DFT results

With optB88-vdW//r2SCAN+rVV10, we obtain for the reaction [C2H3O2]* + Mo(NMe2)4 → NMe2* + [C2H3O2]Mo(NMe2)3 (Mo(NMe2)4 = tetrakis(dimethylamido)molybdenum) at a full inhibitor layer of acetic acid (bound by AcOH + OH* → C2H3O2* + H2O; 3.4 per nm²), less one molecule per cell, on amorphous SiO2 with 4.1 OH per nm² (1.45 nm² cell) (remark: not checked against measurements; from a constrained structure, not a true saddle; one patch of a glass that a learned potential made; the slab has a lower form) an apparent activation energy relative to the separated reactants of -0.24 eV and a surface reaction barrier starting from the adsorbed state of 0.74 eV.